Simulation summary

Q: What does r²SCAN+rVV10 give for Zr(NEtMe)4 adsorbed on bare AlN(10-10) (coverage 0.59 per nm², intact) (remark: partly dissociated, with a bond stretched by over 18%)?
A: The shortest adsorbate–surface Zr–N distance is 2.22 Å, the shortest adsorbate–surface N–Al distance is 1.93 Å, the largest Δd(Zr-N) on adsorption is 0.476 Å, the largest Δd(C-N) on adsorption is 0.050 Å and the largest Δd(C-H) on adsorption is 0.024 Å.

Task: estimate the rev-vdW-DF2 result for ZrCl<sub>4</sub>(ads) on TiN(111) with NH termination, one NH on every next nitrogen lattice site (coverage 1.08 per nm², intact) (remark: an idealized termination).
Answer: shortest adsorbate–surface Zr–N distance 2.31 Å